PBE+D3 predicts that a Sn_P center in Li2ZnCdP2 (#115) (12.5% Sn) has a calculated energy separation between the highest filled and lowest empty states of 0.000 eV.

PBEsol gives a Cu_Sn center in rock-salt SnTe (#225) (1 in 16) a calculated energy separation between the highest filled and lowest empty states of 0.000 eV.